r2SCAN+rVV10 run on Fr₃LaBr₆ (space group P4₂/m, tetragonal) finished: field gradient Vzz (La) = -2.87 ×10²¹ V/m², field gradient's asymmetry (La) = 0.40, quadrupole coupling size (La) = 14.3 MHz, highest NQR line (La) = 3.01 MHz
r2SCAN+U run on CrTiO₄ (space group P2₁/c, monoclinic) finished: field gradient Vzz (Cr) = -6.51 ×10²¹ V/m², field gradient's asymmetry (Cr) = 0.25, quadrupole coupling size (Cr) = 23.6 MHz, highest NQR line (Cr) = 11.9 MHz, field gradient Vzz (Ti) = 3.25 ×10²¹ V/m², field gradient's asymmetry (Ti) = 0.31
r2SCAN meta-GGA run on La₁₀Sn₃As₃ (space group P6̄2m, hexagonal) finished: field gradient Vzz (Sn) = 6.21 ×10²¹ V/m², field gradient's asymmetry (Sn) = 0.06, field gradient Vzz (As) = 4.43 ×10²¹ V/m², field gradient's asymmetry (As) = 0.88, quadrupole coupling size (As) = 33.3 MHz, highest NQR line (As) = 18.7 MHz
r2SCAN meta-GGA run on MnRhPtIn (space group I4̄m2, tetragonal) finished: field gradient Vzz (Mn) = -1.51 ×10²¹ V/m², field gradient's asymmetry (Mn) = 0.00, quadrupole coupling size (Mn) = 12.1 MHz, highest NQR line (Mn) = 3.62 MHz, field gradient Vzz (Rh) = 4.51 ×10²¹ V/m², field gradient's asymmetry (Rh) = 0.00
r2SCAN meta-GGA run on NbV₂ (space group P6₃/mmc, hexagonal) finished: field gradient Vzz (Nb) = 3.08 ×10²¹ V/m², field gradient's asymmetry (Nb) = 0.00, quadrupole coupling size (Nb) = 23.8 MHz, highest NQR line (Nb) = 3.97 MHz
r2SCAN meta-GGA run on Y₄Pd₁₂Si (space group Im3̄m, cubic) finished: field gradient Vzz (Y) = -0.59 ×10²¹ V/m², field gradient's asymmetry (Y) = 0.00, field gradient Vzz (Si) = 0.00 ×10²¹ V/m²
r2SCAN meta-GGA run on YRh₂Al₂ (space group P4/nmm, tetragonal) finished: field gradient Vzz (Y) = 0.67 ×10²¹ V/m², field gradient's asymmetry (Y) = 0.00
r2SCAN meta-GGA run on NaScS2 (space group R-3m) finished: field gradient Vzz (Na) = -0.31 ×10²¹ V/m², field gradient's asymmetry (Na) = 0.00, quadrupole coupling size (Na) = 0.790 MHz, highest NQR line (Na) = 0.395 MHz, field gradient Vzz (Sc) = 0.27 ×10²¹ V/m², field gradient's asymmetry (Sc) = 0.00
r2SCAN+rVV10 run on C₁₆H₂₈N₂O₄ (space group P1̄, triclinic) finished: field gradient Vzz (N) = -9.51 ×10²¹ V/m², field gradient's asymmetry (N) = 0.03, quadrupole coupling size (N) = 4.70 MHz, highest NQR line (N) = 3.56 MHz
r2SCAN meta-GGA run on Sc₂RhSi₂ (space group C2/m, monoclinic) finished: field gradient Vzz (Rh) = 4.44 ×10²¹ V/m², field gradient's asymmetry (Rh) = 0.55
r2SCAN meta-GGA run on TlPdIO₆ (space group P312, trigonal) finished: field gradient Vzz (O) = -15.0 ×10²¹ V/m², field gradient's asymmetry (O) = 0.61, quadrupole coupling size (O) = 9.29 MHz, highest NQR line (O) = 2.62 MHz
r2SCAN meta-GGA run on CoPa₂S₆ (space group P2₁/c, monoclinic) finished: field gradient Vzz (Co) = 2.63 ×10²¹ V/m², field gradient's asymmetry (Co) = 0.15, quadrupole coupling size (Co) = 26.8 MHz, highest NQR line (Co) = 5.72 MHz
r2SCAN meta-GGA run on Sc₆FeSn₂ (space group P6̄2m, hexagonal) finished: field gradient Vzz (Fe) = 0.51 ×10²¹ V/m², field gradient's asymmetry (Fe) = 0.00, field gradient Vzz (Sn) = 5.13 ×10²¹ V/m², field gradient's asymmetry (Sn) = 0.00
r2SCAN meta-GGA run on NdCrGe₃ (space group P6₃/mmc, hexagonal) finished: field gradient Vzz (Cr) = -1.56 ×10²¹ V/m², field gradient's asymmetry (Cr) = 0.00, quadrupole coupling size (Cr) = 5.65 MHz, highest NQR line (Cr) = 2.82 MHz, field gradient Vzz (Ge) = -1.91 ×10²¹ V/m², field gradient's asymmetry (Ge) = 0.00
r2SCAN meta-GGA run on PtCuSb (space group Cmce, orthorhombic) finished: field gradient Vzz (Cu) = -4.00 ×10²¹ V/m², field gradient's asymmetry (Cu) = 0.32, quadrupole coupling size (Cu) = 21.3 MHz, highest NQR line (Cu) = 10.8 MHz, field gradient Vzz (Sb) = 8.60 ×10²¹ V/m², field gradient's asymmetry (Sb) = 0.72
r2SCAN meta-GGA run on Nb₃Pt₄Al₂ (space group C2/m, monoclinic) finished: field gradient Vzz (Al) = 0.83 ×10²¹ V/m², field gradient's asymmetry (Al) = 0.50, quadrupole coupling size (Al) = 2.96 MHz, highest NQR line (Al) = 0.850 MHz